Crystal	Space group	Case	Functional	Remark	Result
full-Heusler AlFe₂V	-	neutral point defect Fe_Al, 32 atoms per supercell, pure elements as reference	GGA-PBEsol	-	defect formation energy 1.7 eV
trigonal ordered W₀.₅Mo₀.₅STe	#156	neutral point defect W_S (next to 3 Mo), 24 atoms per supercell, pure elements as reference	SevenNet-l3i5 (machine-learned potential)	doubtful: it includes the strain energy of another functional's geometry	defect formation energy 5.0 eV
Cs2PtBr6	-	(110) film, about 8 Å thick, with I for the outermost Br	HSE06	-	calculated smallest valence-to-conduction band gap at the same k-point 1.826 eV
monoclinic ordered Sn₀.₁₈₇₅Si₀.₁₂₅Ge₀.₆₈₇₅	#6	-	SevenNet-l3i5 (machine-learned potential)	-	bulk modulus K 58 GPa
orthorhombic ordered CuIn₀.₅Al₁.₅ (110)	#42	6.5 Å thick	GGA-PBEsol	-	E_vac − EF 4.4 eV
tetragonal ordered Sn₀.₅Ge₀.₅Se₀.₅Te₀.₅ (110)	#99	8.9 Å thick	TPSS	doubtful: it includes the strain energy of another functional's geometry	surface energy 0.2 J m-2
hexagonal PtMg₂Si	#194	point defect Cu_Pt, substitution level 1/8	LDA	-	N(E) within ~0.4 eV of EF 0.246 states/eV per atom
orthorhombic ordered Sn₀.₅Ge₀.₅N (010)	#46	11.5 Å thick	HSE06+D3(BJ)	-	VBM depth below vacuum 4.8 eV
monoclinic ordered Zr₀.₂Ti₀.₈N (100)	#12	4.4 Å thick	GGA-PBEsol	-	E_vac − EF 4.1 eV
Bi2TaSbO8	Immm	-	GGA-PBE	-	average distance from Ta to its 6 nearest neighbors 2.035 angstrom
tetragonal ordered In₀.₅Al₀.₅N	#122	point defect Pb_In, (001) biaxial strain ε∥ = +1.2% (ordered-cell indexing), 1 of 8 sublattice sites	revTPSS	doubtful	total magnetization of the cell 0.111 Bohr magnetons; maximum local spin moment 0.015 Bohr magnetons
trigonal Pb₃S₂Se (101̄0)	#164	11.0 Å thick	HSE03	-	calculated band-gap energy 1.2 eV
trigonal W₃S₄Se₂	#156	point defect Cl_S (site 2 of 4), substitution level 1/16	GGA-PBEsol	-	calculated largest energy gap near the Fermi level 0.538 eV; calculated energy separation between the highest filled and lowest empty states 0.000 eV
tetragonal ordered Sn₀.₅Si₀.₅O₂ (100)	#82	7.9 Å thick	PBE+D3(BJ)	doubtful: it includes the strain energy of another functional's geometry	surface energy 0.5 J m-2
tetragonal LiAlO₂ (lithium aluminate)	#92	(001) surface plane, 9.4 Å thick	GGA-PBEsol	-	average nearest-neighbor distance ⟨dNN⟩ 1.767 angstrom; extent of the slab's atomic coordinates along the surface normal 8.040 angstrom; shortest interatomic distance 1.671 angstrom
orthorhombic SnWTe₄	#74	-	GGA-PBEsol	-	Debye characteristic temperature from elastic data 147.3 K